Computed values

Within DD-r2SCANH, SiS2 in Pmna is found to have an excess of the smallest direct bandgap over the fundamental bandgap at the DD-r2SCANH level of 0.10 eV.